r²SCAN predicts that Ta₂Ti₃NbW₈Cr₂ (Pm) has a ΔE_f of 0.1 eV/atom.
GFN1-xTB (tight binding) gives P_N (site 1 of 4) in Al₂B₅N₇ (C2) (P doping level: 7.14%) a calculated maximum bandgap in the neighbourhood of the Fermi energy of 3.002 eV and a calculated HOMO-LUMO gap of 3.002 eV.
optB88-vdW gives Sn_In in Pd-In-Ga compound Pd₂InGa (P6₃/mmc) (1 in every 8 substituted) (remark: doubtful: it includes the strain energy of another functional's geometry) an energy of substitution of 0.2 eV.
WC gives O_N in α-lithium nitride (1 in every 8 substituted) (remark: doubtful: the moment doesn't fit the electron count, so bands are partly filled on this k-mesh) a total magnetic moment per cell of 0.703 μ_B and a maximum site-projected spin moment of 0.011 μ_B.